DFT results

cubic HfAg2Zn (Fm-3m, no. 225); SCAN; formation energy: 0.0 eV atom⁻¹
Ti3MoN2 (Imm2); PET-OMat-S (machine-learned potential); Hill shear modulus: 77.53 GPa; E_VRH: 203.4 GPa; ν_VRH: 0.312; polycrystalline P-wave velocity: 6.916 km/s; transverse acoustic velocity v_T in polycrystalline form: 3.618 km/s; Debye temperature Θ_D from the average sound velocity: 519.1 K
SrHfO3 (R-3); DFT-PBEsol; formation energy: -3.4 eV atom⁻¹ [experimental value: SrHfO3 (monoclinic): formation enthalpy = -1783.6 kJ/mol (298 K)]
tetragonal Zr2N2S (I4/mmm, no. 139); SG4 (remark: without LO-TO splitting); highest-frequency Γ mode without LO–TO splitting: 625 1/cm